| Formula | Symmetry | System | Theory | Mean density of states in a window of roughly ±0.2 eV centred on E_F [states/eV per atom] | Average v_F [10⁵ m/s] | Degree of spin polarisation around E_F [%] | Largest atomic spin magnetic moment [Bohr magnetons] | ΔE vs. the undeformed cell [meV/atom] | Average in-plane stress (tensile positive) [GPa] |
|---|---|---|---|---|---|---|---|---|---|
| cubic AlCo₂Si | Fm3̄m | +1.6% biaxial strain parallel to (110), zero out-of-plane strain | vdW-DF2 | 0.344 | 5.457 | 49.43 | 0.636 | 6.989 | 5.775 |